Formula; Space group; Functional; Remark; Result; experiment
SnCrGeO6; No. 102; r2SCAN+U and HSE06; signs depend on the cell's orientation; "piezoelectric coefficient e15 -1.40 C m⁻²; piezoelectric coefficient e31 0.02 C m⁻²; piezoelectric coefficient e33 0.14 C m⁻²"; -
barium tetragermanate-type BaSi4O9; No. 150; DFT-r2SCAN; signs depend on the cell's orientation; "piezoelectric coefficient e11 -0.01 C m⁻²; piezoelectric coefficient e14 -0.02 C m⁻²"; -
Cd5OS4; I-4m2; DFT-r2SCAN; signs depend on the cell's orientation; "piezoelectric coefficient e15 -0.43 C m⁻²; piezoelectric coefficient e31 -0.43 C m⁻²"; -
CoAl3O6; R3; r2SCAN+U; signs depend on the cell's orientation; "piezoelectric coefficient e11 -0.10 C m⁻²; piezoelectric coefficient e14 -0.01 C m⁻²; piezoelectric coefficient e15 0.22 C m⁻²; piezoelectric coefficient e22 0.11 C m⁻²; piezoelectric coefficient e31 0.25 C m⁻²; piezoelectric coefficient e33 -0.06 C m⁻²"; -
SnFeMgLaO6; No. 7; r2SCAN+U and HSE06; signs depend on the cell's orientation; "piezoelectric coefficient e31 -0.12 C m⁻²; piezoelectric coefficient e32 -0.05 C m⁻²; piezoelectric coefficient e33 -0.50 C m⁻²; piezoelectric coefficient e35 -0.30 C m⁻²"; -
Cr4AlCuSe8; No. 216; r2SCAN and HSE06; signs depend on the cell's orientation; piezoelectric coefficient e14 -0.01 C m⁻²; -
BiB3O6; Pca21; DFT-r2SCAN; signs depend on the cell's orientation; "piezoelectric coefficient e15 -0.41 C m⁻²; piezoelectric coefficient e24 -0.50 C m⁻²; piezoelectric coefficient e31 -1.53 C m⁻²; piezoelectric coefficient e32 -0.95 C m⁻²; piezoelectric coefficient e33 -1.06 C m⁻²"; -
ZnIn2Te2Se2; P1; r2SCAN+rVV10 and r2SCAN; signs depend on the cell's orientation; "piezoelectric coefficient e11 -0.05 C m⁻²; piezoelectric coefficient e12 -0.02 C m⁻²; piezoelectric coefficient e13 -0.02 C m⁻²; piezoelectric coefficient e14 0.14 C m⁻²; piezoelectric coefficient e15 -0.05 C m⁻²; piezoelectric coefficient e16 0.01 C m⁻²"; -
Be2ZnTe3; No. 9; DFT-r2SCAN; signs depend on the cell's orientation; "piezoelectric coefficient e31 0.10 C m⁻²; piezoelectric coefficient e32 0.12 C m⁻²; piezoelectric coefficient e33 -0.21 C m⁻²; piezoelectric coefficient e35 0.00 C m⁻²"; -
ordered Ga0.75Al0.25N; No. 8; DFT-r2SCAN; signs depend on the cell's orientation; "piezoelectric coefficient e11 0.40 C m⁻²; piezoelectric coefficient e12 -0.40 C m⁻²; piezoelectric coefficient e13 -0.03 C m⁻²; piezoelectric coefficient e15 0.57 C m⁻²; piezoelectric coefficient e24 -0.18 C m⁻²; piezoelectric coefficient e26 -0.26 C m⁻²"; -
ZrSe2; No. 186; r2SCAN+rVV10 and r2SCAN; signs depend on the cell's orientation; "piezoelectric coefficient e15 -0.07 C m⁻²; piezoelectric coefficient e31 0.05 C m⁻²; piezoelectric coefficient e33 0.06 C m⁻²"; -
GaSb; -; r2SCAN+rVV10 and r2SCAN; signs depend on the cell's orientation; piezoelectric coefficient e14 -0.22 C m⁻²; piezoelectric coefficient e14 -0.13 C/m²
YLu7O12; No. 24; DFT-r2SCAN; signs depend on the cell's orientation; "piezoelectric coefficient e14 0.03 C m⁻²; piezoelectric coefficient e25 0.01 C m⁻²; piezoelectric coefficient e36 0.01 C m⁻²"; -
GaMg2CuS4; No. 121; DFT-r2SCAN; signs depend on the cell's orientation; "piezoelectric coefficient e14 -0.27 C m⁻²; piezoelectric coefficient e36 -0.18 C m⁻²"; -
Mn6O7F5; Cm; r2SCAN+U and HSE06; signs depend on the cell's orientation; "piezoelectric coefficient e11 -0.12 C m⁻²; piezoelectric coefficient e12 0.14 C m⁻²; piezoelectric coefficient e13 -0.09 C m⁻²; piezoelectric coefficient e15 0.08 C m⁻²; piezoelectric coefficient e24 0.00 C m⁻²; piezoelectric coefficient e26 0.01 C m⁻²"; -
orthorhombic ZnSiN2; Pna21; DFT-r2SCAN; signs depend on the cell's orientation; "piezoelectric coefficient e15 -0.29 C m⁻²; piezoelectric coefficient e24 -0.29 C m⁻²; piezoelectric coefficient e31 -0.45 C m⁻²; piezoelectric coefficient e32 -0.42 C m⁻²; piezoelectric coefficient e33 0.73 C m⁻²"; -
ordered CuGaTe1.5Se0.5; No. 5; r2SCAN+rVV10 and r2SCAN; signs depend on the cell's orientation; "piezoelectric coefficient e34 -0.05 C m⁻²; piezoelectric coefficient e36 -0.05 C m⁻²"; -
ordered ZnGe0.5Si0.5N2; No. 4; DFT-r2SCAN; signs depend on the cell's orientation; "piezoelectric coefficient e34 -0.28 C m⁻²; piezoelectric coefficient e36 0.02 C m⁻²"; -
ZnGa2Se2S2; C2; DFT-r2SCAN; signs depend on the cell's orientation; "piezoelectric coefficient e34 -0.04 C m⁻²; piezoelectric coefficient e36 -0.02 C m⁻²"; -
VHfSc2O6; No. 146; r2SCAN+U and HSE06; signs depend on the cell's orientation; "piezoelectric coefficient e11 0.17 C m⁻²; piezoelectric coefficient e14 0.16 C m⁻²; piezoelectric coefficient e15 -0.18 C m⁻²; piezoelectric coefficient e22 -0.07 C m⁻²; piezoelectric coefficient e31 -0.09 C m⁻²; piezoelectric coefficient e33 0.14 C m⁻²"; -
Ti2ZrPb3O9; No. 8; DFT-r2SCAN; signs depend on the cell's orientation; "piezoelectric coefficient e11 -4.42 C m⁻²; piezoelectric coefficient e12 -1.74 C m⁻²; piezoelectric coefficient e13 -0.42 C m⁻²; piezoelectric coefficient e15 -1.18 C m⁻²; piezoelectric coefficient e24 1.28 C m⁻²; piezoelectric coefficient e26 -5.10 C m⁻²"; -
K3SbTe3; No. 198; r2SCAN+rVV10 and r2SCAN; signs depend on the cell's orientation; piezoelectric coefficient e14 -0.01 C m⁻²; -
Re3Ba5O15Cl; No. 185; DFT-r2SCAN; signs depend on the cell's orientation; "piezoelectric coefficient e15 -0.22 C m⁻²; piezoelectric coefficient e31 0.16 C m⁻²; piezoelectric coefficient e33 -0.32 C m⁻²"; -
Al2InAg3Se6; No. 82; r2SCAN+rVV10 and r2SCAN; signs depend on the cell's orientation; "piezoelectric coefficient e14 -0.33 C m⁻²; piezoelectric coefficient e15 0.01 C m⁻²; piezoelectric coefficient e31 0.02 C m⁻²; piezoelectric coefficient e36 -0.14 C m⁻²"; -